First-principles data

We ran PBEsol on a neutral vacant Ta site in Ta-W-Mo compound TaW$_{2}$Mo [#216] (vs. pure elements, 32 atoms/cell) and found that its formation energy is 4.55 eV.
When P substituting for S in CsCuS [Cmcm] (1 in 12) is calculated with DD-RSH-CAM (remark: doubtful), the calculated widest gap near the Fermi level is 2.603 eV.
When a neutral vacant H site in AgF$_{2}$H [#166] (cell size N$_{atoms}$ = 32) is calculated with LDA, the net spin moment of the cell is 1 μB and the largest spin moment on one atom is 0.115 μB.
We ran r2SCAN on Al$_{6}$AsSb$_{5}$ [#5] and found that its calculated widest gap near the Fermi level is 1.432 eV and its calculated gap between filled and empty levels is 1.432 eV.